scheelite-type hafnium germanate
functional: r2SCAN
calculated E$_{gap}$: 5.00 eV